DFT results

crystal	system	method	remark	In 3d core-level binding energy shift relative to the In average in the defect-free film [eV]
low-density a-InGaZnO4 model with ρ = 5.24 g·cm⁻³	In atom (neighbours O at 2.06, 2.11, 2.11, 2.17 and 2.36 Å; nearest metal Zn at 3.01 Å), non-defective cell, melt-quench realization 3	LAK ΔSCF on r2SCAN geometries	not checked against measurements; a learned potential made the glass	-0.19